Simulation summary

r2SCAN+rVV10 gives layered hexagonal (held flat) GaN with La on 16.7% of the cation sites (clamped to the wurtzite phase's (0001) plane at -2% biaxial strain, one quasi-random Ga40La8N48 cell) (remark: not checked against measurements) a lattice parameter a of 3.247 angstrom and a c-axis length of 5.893 angstrom. PBEsol (partly with r2SCAN force constants) + T-matrix and Boltzmann transport gives the point defect Ga_Zn in wurtzite ZnO (q = +1, without phonon-carrier scattering, orientational average) (remark: the same calculation in r2SCAN missed its lab check on dopants that give free carriers; the defect's scattering is probably a little low) a critical defect concentration for a 10% drop in κ_L at room temperature of 1.3e+20 cm⁻³. RPBE on r2SCAN geometries predicts that the point defect Ag_Ti in TiSi2 [Fddd, No. 70] (rich conditions defined by equilibrium with the elemental solids or by vacancy formation energies falling to zero, other intermetallic or compound phases disregarded) (remark: not checked against measurements) has a heat of solution of bulk silver at the Ti-rich limit of 3.40 eV and a heat of solution of bulk silver at the Si-rich limit of 1.86 eV. rev-vdW-DF2 predicts that the cyclic adsorbate cyclo[C(CHCH)CCHCHCH] on a Rh(211) slab (remark: this method missed its lab check) has an energy of formation from CH4(g) and H2(g) of 6.07 eV. r²SCAN gives an O atom (bonded to 2 In, 1 Ga and 1 Zn; 3.74 Å from the defect) at interstitial H (charge +1; as a hydroxyl; nearest metals Zn at 2.2 Å, Ga at 2.4 Å, In at 2.7 Å, Ga at 2.8 Å and In at 2.9 Å) in amorphous-phase InGaZnO4 (remark: such values missed their lab check; a learned potential made the glass) a ¹⁷O C_Q of 2.76 MHz and an electric field gradient asymmetry parameter of 0.38. ωB97M-V//ωB97X-D3(BJ) gives F atom loss from gas-phase RhF6⁻ to give RhF5⁻ (remark: not checked against measurements; far from the other functionals) a dissociation energy D_0 of 2.43 eV. r2SCAN+rVV10 gives a neutral C atom on N's site in clean In-adatom InN(0001)-(2×2) surface (cell cross-section 1.30 nm² parallel to the surface) (remark: its electronic state is in doubt; the polar slab has an unscreened field) a mean length of the C atom's bonds to the host (in the fourth atomic layer) of 2.18 Å. r2SCAN-D4//ωB97X-D3(BJ) predicts that the gas-phase dissociative electron attachment e⁻ + Ga(EtCp) → Ga⁻ + EtCp (remark: not checked against measurements; an atom's spin-orbit lowering may be too small) has a thermochemical onset at 0 K of 3.06 eV.